Computed values

the (130) CoTa$_4$C$_2$ surface [No. 63] (non-spin-polarized) was studied in r2SCAN meta-GGA, where its E$_{vac}$ − E$_F$ equals 4.43 eV.

Within r2SCAN meta-GGA, the (112) Cu$_8$As surface [No. 139] is found to have an E$_{vac}$ − E$_F$ of 4.64 eV.

Within r2SCAN meta-GGA, the (041) InHf$_3$N surface [No. 63] is found to have an E$_{vac}$ − E$_F$ of 4.26 eV.

the (001) PtY$_2$ surface [No. 62] was studied in r2SCAN meta-GGA, where its E$_{vac}$ − E$_F$ equals 2.81 eV.

the (113) Ga$_3$Mg$_3$Li surface [No. 63] was studied in r2SCAN meta-GGA, where its E$_{vac}$ − E$_F$ equals 3.78 eV.

the (301) Cs$_4$O surface [No. 141] was studied in r²SCAN+rVV10, where its E$_{vac}$ − E$_F$ equals 1.63 eV.

Within r2SCAN meta-GGA, the (111) Ga$_3$Nb$_5$ surface [No. 140] is found to have an E$_{vac}$ − E$_F$ of 4.18 eV.

Within r²SCAN+rVV10, the (010) CrB-type AlZr surface is found to have an E$_{vac}$ − E$_F$ of 3.26 eV.

Within r2SCAN meta-GGA, the (110) PdVTi$_2$ surface [No. 123] is found to have an E$_{vac}$ − E$_F$ of 4.06 eV.

the (010) Tb$_5$AsSe$_5$ surface [No. 12] was studied in r²SCAN+rVV10, where its E$_{vac}$ − E$_F$ equals 3.11 eV.

the (01$\bar{1}$2) Pd$_3$Te$_8$ surface [No. 148] was studied in r2SCAN meta-GGA, where its E$_{vac}$ − E$_F$ equals 4.67 eV.

the (100) InBaGeF surface [No. 129] was studied in r2SCAN meta-GGA, where its E$_{vac}$ − E$_F$ equals 3.18 eV.

the (110) AuCu3-type Ga$_3$Lu surface was studied in r2SCAN meta-GGA, where its E$_{vac}$ − E$_F$ equals 4.10 eV.

Within r2SCAN meta-GGA, the (321) CoSc$_2$ surface [No. 140] is found to have an E$_{vac}$ − E$_F$ of 3.01 eV.

the (013) Rh$_2$Mo surface [No. 62] was studied in r2SCAN meta-GGA, where its E$_{vac}$ − E$_F$ equals 4.55 eV.

Within r²SCAN+rVV10, the (0001) SnTi$_2$ surface [No. 194] is found to have an E$_{vac}$ − E$_F$ of 3.74 eV.